Computed values

When a W_i center in GeAsSe in Pnna is calculated with DD-RSH-CAM (remark: this charge state isn't settled), the nearest-neighbor W-Se distance (charge state -3) is 2.31 angstrom. When a W_Ge center in cristobalite-like GeSe2 in I-42d is calculated with DFT-HSE06, the nearest-neighbor W-Se distance (charge state -2) is 2.39 angstrom and the off-centre displacement of the W atom at charge -2 is 0.45 angstrom.